Calculations on the (100) surface of ZrMnGe2 (P4/nmm) (11.2 Å film) with r2SCAN+rVV10 yield a workfunction of 4.37 eV.
With r2SCAN, we obtain for a two-dimensional crystal of PtTa2Se6 a workfunction of 5.11 eV.
With HSE06, we obtain for the (100) ordered Sn0.5Si2Ge1.5C surface (Imm2) (5.2 Å thin film) a workfunction of 4.65 eV.
With PBEsol, we obtain for the (001) surface of Sr3MgIn (Cmcm) (5.8 Å film) a workfunction of 2.63 eV.
Calculations on the (0001) Pt7Pd2 surface (P-31m) (6.8 Å thin film) with MS-PBEl yield a workfunction of 5.76 eV.
Calculations on the (101) Mg2Sc2Ir4B surface (I4/mmm) (14.0 Å thin film) with PBEsol yield a workfunction of 4.04 eV.
Calculations on the (11-20) surface of IrCo2Pt (R-3m) (4.0 Å film) with PBEsol yield a workfunction of 4.91 eV.
Calculations on the (100) surface of TiTa2Ge2 (P4/mbm) (10.1 Å film) with r2SCAN+SOC yield a workfunction of 4.32 eV.
With HSE06, we obtain for the (101) surface of IrIn2 (I4/mcm) (10.7 Å film) a workfunction of 4.35 eV.
With PBEsol, we obtain for the (11-20) La2CoSi surface (R3m) (4.0 Å thin film) a workfunction of 3.22 eV.
Calculations on the (10-10) HgBi2 surface (P-3m1) (15.6 Å thin film) with PBEsol yield a workfunction of 4.09 eV.
With PBEsol, we obtain for the (010) ZrSb surface (Cmcm) (10.4 Å thin film) a workfunction of 4.50 eV.
With rev-vdW-DF2, we obtain for the (100) Mg3PdCu surface (Cmcm) (6.7 Å thin film) a workfunction of 4.04 eV.
Calculations on the Na_Ca defect in a sheet of CaFAt (1 of 8 replaced) with PBEsol (remark: doubtful) yield a workfunction of 5.68 eV.
Calculations on a (110) slab of lautite (CuAsS) (3.6 Å thin film) with r2SCAN yield a workfunction of 5.18 eV.
Calculations on the (001) PdHg surface (P2_13) (5.2 Å thin film) with WC (remark: doubtful) yield a workfunction of 3.88 eV.
With MS0, we obtain for the (110) Ta2VFe surface (Fm-3m) (10.8 Å thin film) a workfunction of 4.56 eV.
Calculations on the (001) IrRh2 surface (I4_1/amd) (11.4 Å thin film) with PBEsol yield a workfunction of 5.47 eV.
Calculations on the (110) surface of Rh5Pd (P4/mmm) (7.6 Å film) with optPBE-vdW yield a workfunction of 5.32 eV.
With r2SCAN, we obtain for the (110) Ca5Au4Ge surface (P4/mmm) (5.0 Å thin film) a workfunction of 2.61 eV.
With r2SCAN+rVV10, we obtain for the (101) Ti2Ni2Ga surface (P4/mbm) (9.6 Å thin film) a workfunction of 3.70 eV.
Calculations on the (100) LaPdCuSn2 surface (P4/nmm) (9.0 Å thin film) with HISS yield a workfunction of 4.26 eV.
With r2SCAN, we obtain for the (110) half-Heusler TiNiGe surface (5.9 Å thin film) a workfunction of 4.27 eV.
Calculations on the neutral V_Bi defect in a sheet of ordered BiSbS1.5Te1.5 (20-site supercell) with optB86b-vdW (remark: doubtful) yield a workfunction of 5.54 eV.
Calculations on the (100) surface of Mg7Sn (I4/mmm) (11.2 Å film) with PBEsol yield a workfunction of 3.80 eV.
Calculations on the (001) TaPd3 surface (Pmmn) (4.8 Å thin film) with r2SCAN+SOC yield a workfunction of 4.91 eV.
With PBEsol, we obtain for the (110) FeIr2Rh surface (Pmm2) (4.3 Å thin film) (remark: not the ground state) a workfunction of 5.31 eV.
With PBEsol, we obtain for the (101) surface of Ta5Nb4Pt (P4/mmm) (9.6 Å film) a workfunction of 3.69 eV.
With LDA, we obtain for a thin film exposing the (001) face of NiAu2 (thickness ≈ 13 Å, Cu substituted for the outermost Au) a workfunction of 4.86 eV.
Calculations on the (100) Au3Sn2Bi surface (P2_1/m) (14.4 Å thin film) with HSE06 yield a workfunction of 4.29 eV.
With LDA, we obtain for the (001) surface of IrPt8 (I4/mmm) (7.8 Å film) a workfunction of 5.81 eV.
Calculations on the (101) Sc4HfCu5 surface (P4/mmm) (9.4 Å thin film) with PBEsol yield a workfunction of 3.73 eV.